At the r2SCAN meta-GGA level, the Mn_Ti-Vac_Ti associate in delta-TiN (in the lowest-lying minimum on its diffusion path) (remark: a rival form or path lies close; not checked against measurements) shows a relaxation volume ΔV_rel of -2.2 Å^3.
At the DD-r2SCAN level, the Bi_Ge-C_Ge associate in diamond-cubic Ge (lowest-energy structure taken separately for each charge) shows a relaxation volume in charge state 0 of -6.1 Å^3, a slope of the defect formation energy versus biaxial strain in the (001) plane (tensile positive) for charge state 0 of 36 meV/%, a strain derivative of the defect formation energy for uniaxial stress along [110] (tensile strain positive), charge state 0, minimum over defect orientations of -19 meV/% and a highest slope of formation energy vs. tensile strain among defect orientations, uniaxial stress along [110], charge 0 of 55 meV/%.